We ran HSE06 on the (001) surface of Ir$_2$Ni (Pnma) (7.9 Å slab) and found that its E$_{vac}$ − E$_F$ is 5.13 eV.